Computed values

Crystal; Space group; Case; observed; Method; Result
ordered ScGa0.5Al0.5O3; Cm; -; -; SevenNet-0 (machine-learned potential); softest optical mode frequency at q = 0 (negative if unstable) 73.44 cm^-1
MgCd2Zn2S5; R3m; -; -; DFT (PBE); "softest optical mode frequency at q = 0 (negative if unstable) 34.91 cm^-1; direction-averaged optical dielectric constant 5.586; mean long-wavelength refractive index 2.364"
CsSbF6; R-3; -; -; DFT (PBEsol); softest optical mode frequency at q = 0 (negative if unstable) 53.57 cm^-1
alpha-BeO; -; -; electronic permittivity 2.95 (wurtzite); DFT (PBE); "softest optical mode frequency at q = 0 (negative if unstable) 327.3 cm^-1; direction-averaged optical dielectric constant 3.095"
La2GaYO6; R-3; -; -; MACE-MPA-0 (machine-learned potential); softest optical mode frequency at q = 0 (negative if unstable) 89.23 cm^-1
ZnCl2; R-3m; -; ZnCl2 (α, I-42d): refractive index 1.713 (at 589 nm, higher of two principal indices); PBE+D3(BJ); "softest optical mode frequency at q = 0 (negative if unstable) 119.6 cm^-1; direction-averaged optical dielectric constant 3.561; mean long-wavelength refractive index 1.887; optical birefringence (extraordinary minus ordinary) -0.192"
altaite (PbTe); -; -1.2% uniaxial strain along [001]; -; DFT (PBE); softest optical mode frequency at q = 0 (negative if unstable) 34.12 cm^-1
Sn2ZrS6; P-3m1; -; -; PBE+D3(BJ); "softest optical mode frequency at q = 0 (negative if unstable) 22.39 cm^-1; direction-averaged optical dielectric constant 8.632; mean long-wavelength refractive index 2.938"